Calculated properties

* Ti_6/TiO2(110) (rutile, clean surface), most stable cluster geometry obtained, surface reaction not included: r2SCAN+rVV10 (remark: this method missed its lab check; a larger cell may hold a lower, longer shape; rests on an intact structure that is metastable against reacting with the surface; depends on the slab's thickness) per-atom energy with the bulk metal as zero 0.25 eV, binding energy per atom relative to free atoms (positive = bound) 4.63 eV, binding energy relative to separate adsorbed clusters of 4 and 2 atoms (positive if bound) -2.08 eV, binding energy relative to separate adsorbed clusters of 3 and 3 atoms (positive if bound) -1.51 eV
* Nb/1T-TiS2 monolayer with one upper-face S monovacancy (one Nb atom, no substrate): RPBE on r2SCAN+rVV10 geometries (remark: the same calculation in r2SCAN+rVV10 missed its lab check; a lower state that displaces an atom of the sheet isn't counted; a site away from the opening is lower) E_b at the lowest-energy site, relative to the free atom (positive = bound) 5.29 eV, energy relative to an adatom on the pristine sheet at its deepest site 0.13 eV